Simulation summary

Calculations on an O atom (bonded to 2 In and 1 Ga; 3.14 Å from the defect) at an O vacancy holding one H (charge +1; as H on metal; the missing O was bonded to 1 In, 1 Ga and 1 Zn; nearest metals Zn at 1.8 Å, Ga at 2.2 Å, In at 2.2 Å, Ga at 3.2 Å and Zn at 3.7 Å) in low-density a-InGaZnO4 (ρ = 4.75 g/cm³) with r2SCAN (remark: such values missed their lab check; a learned potential made the glass; the sign means little, as η is near 1) yield a quadrupole coupling C_Q of ¹⁷O of 4.95 MHz and a field-gradient asymmetry η of 0.98.